DFT results

Task: estimate the DFT (PBEsol) result for triclinic HgAgAu<sub>5</sub>Pd<sub>2</sub> (P-1) (P-1 ordering, 100% unlike pairs).
Answer: electronic density of states near the Fermi level (within about 0.4 eV) 0.341 states/eV per atom and ΔE relative to the Cm configuration 0.134 meV atom⁻¹

Q: What does DFT-LDA give for Ge3Bi2Te6 (R3m) (at 4 GPa)?
A: The electronic density of states near the Fermi level (within about 0.4 eV) is 0.263 states/eV per atom.

Task: estimate the DFT (PBEsol) result for tetragonal W<sub>5</sub>Si<sub>3</sub> ((110) biaxial strain, ε<sub>∥</sub> = +1.6%, ε<sub>⊥</sub> = 0).
Answer: electronic density of states near the Fermi level (within about 0.4 eV) 0.601 states/eV per atom, strain energy E<sub>s</sub> 14.29 meV atom⁻¹ and mean in-plane stress σ<sub>∥</sub> (positive = tensile) 9.563 GPa

Task: estimate the DFT (PBEsol) result for orthorhombic ZnPt<sub>2</sub>Fe (Pmmm) (120° spin spiral).
Answer: electronic density of states near the Fermi level (within about 0.4 eV) 0.841 states/eV per atom, maximum site-projected spin moment 2.999 μB and total energy with respect to the ferromagnetically initialised state 115.5 meV per Fe atom

Q: What does HSE06 hybrid DFT give for monoclinic BiPt<sub>16</sub>As (C2/m)?
A: The electronic density of states near the Fermi level (within about 0.4 eV) is 0.712 states/eV per atom.

Task: estimate the r2SCAN meta-GGA result for rhombohedral Ga<sub>6</sub>C<sub>3</sub>N<sub>2</sub> (R-3m).
Answer: electronic density of states near the Fermi level (within about 0.4 eV) 0.051 states/eV per atom, G<sub>H</sub> 99.44 GPa, Young's modulus E in the Hill approximation 246.2 GPa, elastic stiffness c11 317.6 GPa, elastic stiffness c12 118.2 GPa and elastic stiffness c13 63.32 GPa

Q: What does DFT (PBEsol) give for cubic MnNi<sub>2</sub>Sb (Pm-3m) (biaxial ε<sub>∥</sub> = -2.4%, (001) plane)?
A: The electronic density of states near the Fermi level (within about 0.4 eV) is 0.595 states/eV per atom, the spin polarization near the Fermi level is -2.45 %, the maximum site-projected spin moment is 3.510 μB, the strain energy E<sub>s</sub> is 5.286 meV atom⁻¹ and the mean in-plane stress σ<sub>∥</sub> (positive = tensile) is -2.721 GPa.

Q: What does DFT (PBEsol) give for Hf8NiCo3 (P4/mmm) (+2.25% biaxial strain in the (001) plane)?
A: The electronic density of states near the Fermi level (within about 0.4 eV) is 1.039 states/eV per atom, the spin polarization near the Fermi level is -9.48 %, the maximum site-projected spin moment is 0.544 μB, the strain energy E<sub>s</sub> is 11.67 meV atom⁻¹ and the mean in-plane stress σ<sub>∥</sub> (positive = tensile) is 4.923 GPa.